Computed values

When gaseous SCl (name: sulfur monochloride) is calculated with binary-encounter-Bethe (BEB) theory on G0W0 levels//ωB97X-D3(BJ) (remark: not checked against measurements), the electron-impact ionization rate coefficient (Maxwellian electrons, kT = 2 eV) is 2.2e-16 m³/s, the electron-impact ionization rate coefficient (Maxwellian electrons, kT = 3 eV) is 1.7e-15 m³/s, the electron-impact ionization rate coefficient (Maxwellian electrons, kT = 5 eV) is 1.1e-14 m³/s and the electron-impact ionization rate coefficient (Maxwellian electrons, kT = 10 eV) is 5.4e-14 m³/s.

When gaseous SnH3(OSiMe3) (name: trihydrido(trimethylsiloxo)tin) is calculated with binary-encounter-Bethe (BEB) theory on G0W0 levels//ωB97X-D3(BJ) (remark: not checked against measurements), the electron-impact ionization rate coefficient (Maxwellian electrons, kT = 2 eV) is 3.8e-16 m³/s, the electron-impact ionization rate coefficient (Maxwellian electrons, kT = 3 eV) is 3.6e-15 m³/s, the electron-impact ionization rate coefficient (Maxwellian electrons, kT = 5 eV) is 2.5e-14 m³/s and the electron-impact ionization rate coefficient (Maxwellian electrons, kT = 10 eV) is 1.4e-13 m³/s.

When gaseous Ti(CH2SiMe3)Cl3 (name: trichloro(trimethylsilylmethyl)titanium) is calculated with binary-encounter-Bethe (BEB) theory on G0W0 levels//ωB97X-D3(BJ) (remark: not checked against measurements), the electron-impact ionization rate coefficient (Maxwellian electrons, kT = 2 eV) is 5.3e-16 m³/s, the electron-impact ionization rate coefficient (Maxwellian electrons, kT = 3 eV) is 5.2e-15 m³/s, the electron-impact ionization rate coefficient (Maxwellian electrons, kT = 5 eV) is 3.8e-14 m³/s and the electron-impact ionization rate coefficient (Maxwellian electrons, kT = 10 eV) is 2.1e-13 m³/s.

We ran binary-encounter-Bethe (BEB) theory on G0W0 levels//ωB97X-D3(BJ) on gaseous InH2Cl (name: chlorodihydridoindium) (remark: not checked against measurements) and found that its electron-impact ionization rate coefficient (Maxwellian electrons, kT = 2 eV) is 2.2e-16 m³/s, its electron-impact ionization rate coefficient (Maxwellian electrons, kT = 3 eV) is 1.9e-15 m³/s, its electron-impact ionization rate coefficient (Maxwellian electrons, kT = 5 eV) is 1.3e-14 m³/s and its electron-impact ionization rate coefficient (Maxwellian electrons, kT = 10 eV) is 6.4e-14 m³/s.

We ran binary-encounter-Bethe (BEB) theory on G0W0 levels//ωB97X-D3(BJ) on gaseous RhF5 (name: rhodium pentafluoride) (remark: not checked against measurements) and found that its electron-impact ionization rate coefficient (Maxwellian electrons, kT = 2 eV) is 3e-17 m³/s, its electron-impact ionization rate coefficient (Maxwellian electrons, kT = 3 eV) is 5e-16 m³/s, its electron-impact ionization rate coefficient (Maxwellian electrons, kT = 5 eV) is 5.6e-15 m³/s and its electron-impact ionization rate coefficient (Maxwellian electrons, kT = 10 eV) is 4.4e-14 m³/s.

We ran binary-encounter-Bethe (BEB) theory on Hartree-Fock orbitals with an ωB97M-V threshold on gaseous IrCp(vtms) (name: (cyclopentadienyl)(vinyltrimethylsilane)iridium) (remark: not checked against measurements) and found that its electron-impact ionization rate coefficient (Maxwellian electrons, kT = 2 eV) is 1.8e-15 m³/s, its electron-impact ionization rate coefficient (Maxwellian electrons, kT = 3 eV) is 1e-14 m³/s, its electron-impact ionization rate coefficient (Maxwellian electrons, kT = 5 eV) is 5.4e-14 m³/s and its electron-impact ionization rate coefficient (Maxwellian electrons, kT = 10 eV) is 2.5e-13 m³/s.

When gaseous CrO2Me2 (name: dimethyldioxochromium) is calculated with binary-encounter-Bethe (BEB) theory on G0W0 levels//ωB97X-D3(BJ) (remark: not checked against measurements), the electron-impact ionization rate coefficient (Maxwellian electrons, kT = 2 eV) is 1.7e-16 m³/s, the electron-impact ionization rate coefficient (Maxwellian electrons, kT = 3 eV) is 1.7e-15 m³/s, the electron-impact ionization rate coefficient (Maxwellian electrons, kT = 5 eV) is 1.3e-14 m³/s and the electron-impact ionization rate coefficient (Maxwellian electrons, kT = 10 eV) is 7.7e-14 m³/s.

We ran binary-encounter-Bethe (BEB) theory on G0W0 levels//ωB97X-D3(BJ) on gaseous PI (name: phosphorus monoiodide) (remark: not checked against measurements) and found that its electron-impact ionization rate coefficient (Maxwellian electrons, kT = 2 eV) is 5.6e-16 m³/s, its electron-impact ionization rate coefficient (Maxwellian electrons, kT = 3 eV) is 3.9e-15 m³/s, its electron-impact ionization rate coefficient (Maxwellian electrons, kT = 5 eV) is 2.1e-14 m³/s and its electron-impact ionization rate coefficient (Maxwellian electrons, kT = 10 eV) is 8.8e-14 m³/s.

We ran binary-encounter-Bethe (BEB) theory on Hartree-Fock orbitals with an ωB97M-V threshold on gaseous Zr(vinyl)4 (name: tetravinylzirconium) (remark: not checked against measurements) and found that its electron-impact ionization rate coefficient (Maxwellian electrons, kT = 2 eV) is 8.7e-16 m³/s.

When gaseous SiCl3(OiPr) (name: trichloro(isopropoxy)silane) is calculated with binary-encounter-Bethe (BEB) theory on G0W0 levels//ωB97X-D3(BJ) (remark: not checked against measurements), the electron-impact ionization rate coefficient (Maxwellian electrons, kT = 2 eV) is 2.8e-16 m³/s, the electron-impact ionization rate coefficient (Maxwellian electrons, kT = 3 eV) is 3.1e-15 m³/s, the electron-impact ionization rate coefficient (Maxwellian electrons, kT = 5 eV) is 2.5e-14 m³/s and the electron-impact ionization rate coefficient (Maxwellian electrons, kT = 10 eV) is 1.4e-13 m³/s.

When gaseous MoCl3(NCMe) (name: (acetonitrile)trichloromolybdenum) is calculated with binary-encounter-Bethe (BEB) theory on G0W0 levels//ωB97X-D3(BJ) (remark: not checked against measurements), the electron-impact ionization rate coefficient (Maxwellian electrons, kT = 2 eV) is 8.6e-16 m³/s, the electron-impact ionization rate coefficient (Maxwellian electrons, kT = 3 eV) is 6.3e-15 m³/s, the electron-impact ionization rate coefficient (Maxwellian electrons, kT = 5 eV) is 3.7e-14 m³/s and the electron-impact ionization rate coefficient (Maxwellian electrons, kT = 10 eV) is 1.8e-13 m³/s.

When gaseous MgBr (name: magnesium monobromide) is calculated with binary-encounter-Bethe (BEB) theory on G0W0 levels//ωB97X-D3(BJ) (remark: not checked against measurements), the electron-impact ionization rate coefficient (Maxwellian electrons, kT = 2 eV) is 8e-16 m³/s, the electron-impact ionization rate coefficient (Maxwellian electrons, kT = 3 eV) is 4.7e-15 m³/s, the electron-impact ionization rate coefficient (Maxwellian electrons, kT = 5 eV) is 2.2e-14 m³/s and the electron-impact ionization rate coefficient (Maxwellian electrons, kT = 10 eV) is 8.5e-14 m³/s.

When gaseous InMe2(OPh) (name: dimethyl(phenoxo)indium) is calculated with binary-encounter-Bethe (BEB) theory on G0W0 levels//ωB97X-D3(BJ) (remark: not checked against measurements), the electron-impact ionization rate coefficient (Maxwellian electrons, kT = 2 eV) is 1.1e-15 m³/s, the electron-impact ionization rate coefficient (Maxwellian electrons, kT = 3 eV) is 7.2e-15 m³/s, the electron-impact ionization rate coefficient (Maxwellian electrons, kT = 5 eV) is 4.1e-14 m³/s and the electron-impact ionization rate coefficient (Maxwellian electrons, kT = 10 eV) is 2e-13 m³/s.

When gaseous RuOBr3 (name: tribromooxoruthenium) is calculated with binary-encounter-Bethe (BEB) theory on Hartree-Fock orbitals with an ωB97M-V threshold (remark: not checked against measurements), the electron-impact ionization rate coefficient (Maxwellian electrons, kT = 2 eV) is 3.5e-16 m³/s.

When gaseous ZrH(iPr)3 (name: hydridotriisopropylzirconium) is calculated with binary-encounter-Bethe (BEB) theory on Hartree-Fock orbitals with an ωB97M-V threshold (remark: not checked against measurements), the electron-impact ionization rate coefficient (Maxwellian electrons, kT = 2 eV) is 1.1e-15 m³/s, the electron-impact ionization rate coefficient (Maxwellian electrons, kT = 3 eV) is 7.5e-15 m³/s, the electron-impact ionization rate coefficient (Maxwellian electrons, kT = 5 eV) is 4.4e-14 m³/s and the electron-impact ionization rate coefficient (Maxwellian electrons, kT = 10 eV) is 2.1e-13 m³/s.

When gaseous As(NH2)(NHtBu)2 (name: aminobis(tert-butylamino)arsine) is calculated with binary-encounter-Bethe (BEB) theory on G0W0 levels//ωB97X-D3(BJ) (remark: not checked against measurements), the electron-impact ionization rate coefficient (Maxwellian electrons, kT = 2 eV) is 1.1e-15 m³/s, the electron-impact ionization rate coefficient (Maxwellian electrons, kT = 3 eV) is 8e-15 m³/s, the electron-impact ionization rate coefficient (Maxwellian electrons, kT = 5 eV) is 5e-14 m³/s and the electron-impact ionization rate coefficient (Maxwellian electrons, kT = 10 eV) is 2.5e-13 m³/s.